Calculated properties

Crystal; Symmetry; System; Theory; Total spin magnetic moment of the cell [Bohr magnetons]; Largest local magnetic moment (spin contribution) [Bohr magnetons]
TeO3; -; N incorporated on the O sublattice in a sheet, 1-in-24 replacement; HLE17; 1; 0.750
TiV2Se6; -; Bi incorporated on the vanadium sublattice in a sheet, 1-in-6 replacement; HISS; 7.506; 1.897
Rb2VF4; I4/mmm, #139; Cs incorporated on the Rb sublattice, 1-in-8 replacement; DFT-PBEsol; 0.000; 2.319
HfSn3S8; Pm; neutral Sn vacancy (site 1 of 3), 24-atom cell; EV93; 0.071; 0.011